- bare Cu(111), tetrakis(tert-butoxo)hafnium adsorbed on a full inhibitor layer of butanethiol (bound by BuSH → C4H9S* + ½ H2; 6.1 per nm²), less one molecule per cell,, 1.48 nm² cell: r²SCAN+rVV10 (remark: not checked against measurements) adsorption energy for molecular (undissociated) adsorption, negative if favorable -0.88 eV
- O adatom on the mixed Al/Ni-terminated NiAl(110) surface, the most weakly bound atom of an adsorbed layer of 5.7 O atoms/nm² (4 per cell), with the others left on the surface, most stable site: rev-vdW-DF2 (remark: metastable, as a structure with another adatom moved lies lower) maximum displacement of a substrate atom due to all O atoms in the supercell 0.35 angstrom, host-lattice strain energy per cell due to all O atoms 1.11 eV
- amorphous InGaZnO4 quenched at 270 K/ps, O atom (bonded to 1 In and 2 Ga; 2.52 Å from the defect) at an O vacancy holding one H (charge +1; as H on metal; the missing O was bonded to 2 In and 2 Zn; nearest metals Zn at 1.8 Å, Zn at 1.8 Å, In at 2.6 Å, In at 2.7 Å and Ga at 2.8 Å): HSE06 on r²SCAN geometries (remark: such values missed their lab check; a learned potential made the glass) ¹⁷O quadrupolar coupling constant C_Q 4.95 MHz
- antiferrodistortive STO, Mg(Ti) center, charge -1, spin 1/2, about C1 symmetry, nucleus: Ti with 6 O at 1.87 to 2.08 Å, 1.95 Å from the atom with the most spin: HSE06 hybrid DFT (remark: this charge is never the stable one; some of the distortion may be the host's own) ⁴⁷Ti isotropic hyperfine coupling constant 4.62 MHz, titanium-47 axial hyperfine parameter b, defined by A∥ = a + 2b -0.26 MHz, quadrupole coupling constant eQV_zz/h for titanium-47 22.3 MHz, asymmetry parameter η 0.64, net unpaired spin inside the atomic Voronoi polyhedron -0.039 electrons, integrated s spin density inside the atomic PAW sphere -0.002 electrons
- the reaction SiCl2(CH3)2* → SiCl(CH3)2* + Cl* on Ru(0001): harmonic transition-state theory on optB88-vdW//rev-vdW-DF2 (remark: the same calculation in rev-vdW-DF2 missed its lab check on barriers) log10 of the forward rate coefficient in s⁻¹ at 200 °C 5.5, log10 of the forward rate coefficient in s⁻¹ at 300 °C 6.7, log10 of the forward rate coefficient in s⁻¹ at 400 °C 7.6, 300 °C reverse rate constant per site at unit coverages, log10(k/s⁻¹) -6.9, log10 of the reactive uptake coefficient per gas-surface collision at T = 300 °C -3.3
- α-quartz SiO2 (space group P3221), Al on Si's site next to a vacancy of O, charge +1, C1 symmetry, atom: the defect's Al, with 3 O as neighbours: r2SCAN meta-GGA largest wavenumber from the one-atom partial Hessian (rest of the lattice frozen) 690 cm^-1, second-highest vibrational wavenumber from the single-atom partial Hessian (all other atoms frozen) 662 cm^-1, ν̃_E (softest axis, all other atoms fixed) 214 cm^-1
- clean TiN(100) surface, reaction C6H6 → C6H5* + H* (by C-H scission, on the surface's metal atoms), 1.16 nm² cell: rev-vdW-DF2//r²SCAN+rVV10 (remark: not checked against measurements; its electronic state is in doubt) ΔE, separated reactants → adsorbed products 0.65 eV
- clean Ge(001)-(2×1), reaction PH3(g) → PH2* + H* (dissociative adsorption; PH2 goes to the Ga atom and H to the Ge atom) at the two atoms of one dimer (bare Ge and bare Ga), 2.56 nm² cell: RPBE//r²SCAN+rVV10 (remark: r2SCAN+rVV10 missed its lab check on barriers) relative energy of the transition state (zero = separated reactants) 0.70 eV, activation energy for the back reaction 1.23 eV
- substrate-free Hf0.5Zr0.5O2 film 8 cation layers thick, cut parallel to the (112) plane of the tetragonal P42/nmc crystal, indexed on a 3.6 × 3.6 × 5.2 Å cell, Hf and Zr in alternate planes, with 1 × (O replaced by NH) on each face per 37 Å² cell: r²SCAN+rVV10 (remark: not checked against measurements; it may have no barrier to the lower form; sensitive to the arrangement of H; only metastable; the k-mesh can miss a band edge) surface ionization potential on the side where the vacuum level lies higher 5.60 eV, IP (surface with the lower vacuum level) 4.90 eV, χ (face with higher E_vac) 2.59 eV, EA (lower-vacuum-level face) 1.89 eV, theoretical band-gap energy (counting any surface states) 3.0 eV
- F-43m InAs containing 6.6×10²⁰ cm⁻³ of Zn_In defects (3.7% of In sites), periodic array of neutral dopants, at the undoped r2SCAN+rVV10 lattice, no spin-orbit coupling: TASK on r²SCAN geometries (remark: not checked against measurements) theoretical undoped host band gap 0.674 eV
- wurtzite-type GaN with scandium substituted on 20.8% of the cation sites, stress-free, one quasi-random Ga38Sc10N48 cell, single domain: r2SCAN meta-GGA (remark: not checked against measurements) elastic stiffness constant C11 308 GPa, elastic stiffness constant C12 136 GPa, elastic stiffness constant C13 114 GPa, elastic stiffness constant C33 292 GPa, elastic stiffness constant C44 82 GPa
- the gas-phase dissociation BH3(CO)⁻ → BH2(CO) + H⁻: ωB97M-V//ωB97X-D3(BJ) (remark: not checked against measurements) dissociation energy D_0 2.65 eV
- bare W(110) surface, reaction [C4H10O3P]* + MoOCl4 → Cl* + [C4H10O3P]MoOCl3* at a full inhibitor layer of butylphosphonic acid (bound by BuPO3H2 → PC4H10O3* + ½ H2; 5.4 per nm²), less one molecule per cell,, 1.48 nm² cell, gas at 10 Pa: transition-state theory on r²SCAN+rVV10 (remark: not checked against measurements; each molecule is taken to wait as the bound ion; from a constrained structure, not a true saddle; the adsorbed precursor is ionized, so this holds only at about one per cell; the product can fall back, so it assumes a further step that takes 1 s; the reference layer relaxed to a lower form; with estimated vibrations) log10 of the net turnover frequency in s⁻¹ at 250 °C, neglecting competing reactions -6.6, log10 of the net turnover frequency in s⁻¹ at 400 °C, neglecting competing reactions -5.5, log10 of the net turnover frequency in s⁻¹ at 550 °C, neglecting competing reactions -4.7
- 3C-silicon carbide (space group F-43m), Sc(C) center, charge +1, Sc relaxed off the site, like an interstitial beside a vacancy, no free-carrier scattering, 1e20 defects/cm³, 300 K, relaxation-time approximation: HSE06 (partly with r²SCAN force constants) + T-matrix and Boltzmann transport (remark: the same calculation in r2SCAN missed its lab check on dopants that give free carriers; the defect's scattering is probably a little low; may not be converged in the phonon mesh; from a small supercell, whose images affect the defect strongly) frequency at which the cumulative κ_L reaches 50% of its total 1.9 THz, MFP below which phonons contribute 50% of the lattice thermal conductivity 3200 nm
- aqueous cleavage of the Ge-O bond of GeH2(GeH3)-OH (a cluster model of germanium) by HF with H3O⁺, 3 further explicit waters, etchant at 1 mol/L, its parts already together, associative path: r²SCAN-D4/SMD//B3LYP-D4 (remark: this method missed its lab check) ΔG(separated reactants → reactant complex) at 25 °C 14.5 kJ/mol, Gibbs free energy of the intermediate (adduct) relative to the separated reactants at 25 °C 10.9 kJ/mol, G(product complex) − G(separated reactants) at 25 °C 3.1 kJ/mol
- LaF3(0001) facet, ligand transfer F* + Hhfac → hfac* + HF, which hands hfac to a top La atom (originally bonded to 9 F), 1.33 nm² cell: ωB97M-V//r²SCAN+rVV10 (remark: not checked against measurements) adsorption energy before reaction (negative if bound) -1.27 eV, ΔE (separated reactants → separated products) -0.43 eV, energy of the adsorbed product state with respect to the separated reactants -0.43 eV
- Pd2Al3 (space group P-3m1), Pd vacancy: DFT (PBEsol) (remark: the same calculation in r2SCAN missed its lab check on diffusion in compounds) effective defect formation energy in the stoichiometric compound at 300 °C 0.97 eV
- otherwise H-terminated Si(001)-2×1, band of the Si-Cl stretch of Cl bonded to Si (mixed with the antisymmetric Si-C stretch of C bonded to four Si; skeletal bend at C bonded to four Si; the higher in wavenumber of 2 such; one mode per cell) at the reacting site after the step SiH2Cl2(g) → SiH2Cl* + Cl* (at the two atoms of one dimer (bare Si and bare C)), 2.4 nm² cell: rev-vdW-DF2 (remark: the product may have lower forms) mean bond distance of the stretching bonds 2.072 angstrom
- hydroxylated anatase-phase TiO2(001) at a terminal OH density of 4.7 nm⁻², etch step HF(g) → F (on 1 Ti) + H (on 1 O) (HF splitting its H-F bond, starting over Ti and O), 1.28 nm² cell: transition-state theory on r²SCAN+rVV10 (remark: not checked against measurements) common logarithm of the reaction frequency per free site in s⁻¹ at 600 °C, gas supplied at 1 Torr 4.7, log10(k/s⁻¹) from the adsorbed state at 25 °C 11.3, log10(k/s⁻¹) from the adsorbed state at 250 °C 11.6, log10(k/s⁻¹) from the adsorbed state at 600 °C 11.8
- LuCuAs2 (space group P4/nmm), r2SCAN structure: r²SCAN with spin–orbit coupling + Boltzmann transport with a constant mean free path (remark: the same calculation in r2SCAN missed its lab check; the mean Hall coefficient's sign depends on the scattering that is assumed; so anisotropic that a polycrystal's value can lie far from the mean) normal Hall coefficient at 295 K (low field along a, negative for n-type conduction) -1.17 ×10⁻¹⁰ m³/C, low-field ordinary Hall coefficient R_H at 295 K for B ∥ c 2.26 ×10⁻¹⁰ m³/C, direction-averaged ordinary low-field Hall coefficient R_H at 295 K (negative for electrons) -0.027 ×10⁻¹⁰ m³/C
- reaction Ta((CH3)3CN)(N(CH3)2)3(g) + 3 SiH2Cl2(g) → TaSi2(s) + CH3C(CH2)CH3(g) + 2 CH3NCH2(g) + SiCl2(g) + 2 HCN(g) + 9/2 H2(g) + 4 HCl(g): CCSD(T) with measured sublimation enthalpies and rev-vdW-DF2's formation energy of the solid enthalpy of reaction at 298 K 9.65 eV
- slab model of the monoclinic HfO2 (100) surface (P21/c, free-standing, 6 cation layers), with 2 × (O replaced by NH) on each face per 27 Å² cell: one-shot HSE06 on r²SCAN+rVV10 orbitals and geometries (remark: not checked against measurements; sensitive to the arrangement of H; the k-mesh can miss a band edge) mean IE of the two faces 6.42 eV, E_ea averaged over the two sides 1.45 eV, theoretical band-gap energy (counting any surface states) 5.0 eV
- interstitial O near the interface of SiO2 on Si(110), 0.3 Å into the Si from interface 1, bonded to 3 Si at charge +2, bonded to 2 Si at charge 0: HISS (remark: one site in one model; shallow levels aren't counted) most stable charge state over the full Si bandgap 0.00 e
- O at the Mo(001)/TiN(001) coincidence interface, one solute atom per 0.79 nm², matched at 8:9 surface cells, rotated by 45°, TiN strained by -0.7% and -0.7%: r2SCAN meta-GGA (remark: not checked against measurements; an idealized interface, with no sites tried inside the TiN) minimum segregation energy over all sites, relative to an interstitial site in bulk Mo (negative if bound) -2.67 eV
- CoAl thermal ALD on Al/Co-terminated CoAl(110) using sequential pulses of Co(acac)2, Al(CH3)3 and H2, doses: 10 Pa for 2 s then 100 Pa for 10 s then 100 Pa for 10 s, with 5 s purges, acac: acetylacetonate: a mean-field microkinetic model on r²SCAN+rVV10//rev-vdW-DF2 (worse than guessing on published processes) (remark: this model missed its lab check; the model has no sink for the precursor's carbon, so any that stays limits growth; the precursor may be bound too weakly, as this method favours another spin; the slab's lower magnetic state isn't used; self-limited growth, off the film's composition, with solid Al4C3 favoured) net growth per cycle of aluminum at a deposition temperature of 400 °C 5.7 atoms/nm², net growth per cycle of cobalt at a deposition temperature of 400 °C 0.88 atoms/nm²
- trimolybdenum silicide (Mo3Si) (space group Pm-3n), Ni(Mo) center: r²SCAN + defect scattering theory (remark: not checked against measurements) specific residual resistivity (dilute limit) 25.4 μΩ cm per at.%
- gas-phase dissociation TiF2(NMe2)2 → TiF(NMe2)2 + F: PBE0-D3(BJ)//ωB97X-D3(BJ) (remark: not checked against measurements) bond dissociation energy at 0 K 5.95 eV
- amorphous In-Zn oxide (In:Zn = 5:1), In atom (neighbours O at 2.11, 2.19, 2.19, 2.25, 2.30 and 2.44 Å; nearest metal In at 3.38 Å; 4.67 Å from the defect) at an O vacancy (charge +1; the missing O was bonded to 3 In; nearest metals In at 2.0 Å, In at 2.0 Å, In at 2.3 Å, Zn at 3.4 Å and Zn at 3.5 Å): HSE06 on r²SCAN geometries (remark: not checked against measurements; a learned potential made the glass; it may ionize in a larger cell; this method's Ga and In couplings were 30 to 70% too small in two measured radicals; the isotropic part lacks core polarization; this form is never the stable one in HSE06) ¹¹⁵In hyperfine tensor average (A_xx + A_yy + A_zz)/3 107 MHz, ¹¹⁵In A-tensor principal value (smallest by absolute value) 106 MHz, ¹¹⁵In A-tensor principal value (middle by absolute value) 106 MHz, principal hyperfine parameter A_ii of ¹¹⁵In (largest in magnitude) 110 MHz
- two-atom system of uncharged B and Mo in free space, lowest electronic state found, head-on collision, by centre-of-mass energy: scalar-relativistic r²SCAN (remark: not checked against measurements) minimum interatomic separation R_min in a collision at 1 eV 1.436 angstrom, minimum interatomic separation R_min in a collision at 3 eV 1.358 angstrom, minimum interatomic separation R_min in a collision at 10 eV 1.207 angstrom, minimum interatomic separation R_min in a collision at 30 eV 1.017 angstrom, minimum interatomic separation R_min in a collision at 100 eV 0.791 angstrom, minimum interatomic separation R_min in a collision at 300 eV 0.579 angstrom
- one ruthenium atom incorporated on the silicon sublattice in the outermost plane of the silicon-terminated (111) face of NiSi2, Ru relaxes off the site: RPBE on rescaled rev-vdW-DF2 geometries (remark: the same calculation in rev-vdW-DF2 missed its lab check on pure metals) substitution energy of Ru for Si relative to bulk Ru and bulk Si -0.07 eV, energy change on moving the impurity to this site from an equivalent site 4.6 Å below the surface -0.11 eV
- titanium (Ti) (space group P63/mmc), N hopping between interstitial positions: RPBE on rescaled r²SCAN geometries (remark: the same calculation in r2SCAN missed its lab check on diffusivities) migration barrier for 3D diffusion without ZPE correction 2.33 eV, energy barrier to diffusion in 3D with zero-point vibrational energy from r2SCAN 2.28 eV
- an interstitial O2 molecule in amorphous In-Zn oxide (In:Zn = 1:3), at a site beside a void where it rests at charge 0 as a triplet O2 molecule, with O bonded to Zn at 2.36 Å, and O bonded to Zn at 2.31 Å, Fermi level at the conduction band minimum, against O2 gas: DD-PBE0 (remark: a learned potential made the glass; not checked against measurements, and a related check on crystals missed; without dispersion; one site in one model) defect formation energy, q = -1 1.15 eV, defect formation energy, q = -2 0.29 eV